Calculated properties

* magnesium tantalate (MgTa2O6) (Amm2): r2SCAN minimum optical phonon frequency ω_min at the Γ point (imaginary modes negative) 59.48 1/cm
* HfZrTiN2 (R3m): PBEsol minimum optical phonon frequency ω_min at the Γ point (imaginary modes negative) 107.1 1/cm, phonon-limited basal-plane resistivity at 300 K 64.33 μΩ-cm, ρ_ph(300 K) along c 34.98 μΩ-cm, λ 0.411, conduction-electron mean free path at 300 K 4.379 nm
* zinc silicon nitride (ZnSiN2) (R3m), at 6 GPa: PBEsol minimum optical phonon frequency ω_min at the Γ point (imaginary modes negative) 160.8 1/cm, average lattice thermal conductivity at 300 K 65.23 W/(m K), κ_L perpendicular to c at 300 K 73.39 W/(m K), c-axis lattice thermal conductivity at 300 K 48.90 W/(m K), average κ_L at 300 K (isotopically pure) 77.04 W/(m K)
* Mg2H2O3 (P-3m1), -2% uniaxial strain along [11-20]: PET-OMAD-S+D3(BJ) (machine-learned potential) minimum optical phonon frequency ω_min at the Γ point (imaginary modes negative) 59.11 1/cm
* La2Sc3In2N7 (R3m): MACE-MPA-0 (machine-learned potential) minimum optical phonon frequency ω_min at the Γ point (imaginary modes negative) 49.30 1/cm
* Ca2AgMg (Amm2): SevenNet-l3i5 (machine-learned potential) minimum optical phonon frequency ω_min at the Γ point (imaginary modes negative) 73.65 1/cm
* Ni7Ge (Fm-3m), +1.2% biaxial strain in the (001) plane: PET-OMat-S (machine-learned potential) minimum optical phonon frequency ω_min at the Γ point (imaginary modes negative) 108.4 1/cm
* InB4NAs4 (R3m), -1.2% biaxial strain in the (10-10) plane: PBEsol minimum optical phonon frequency ω_min at the Γ point (imaginary modes negative) 62.13 1/cm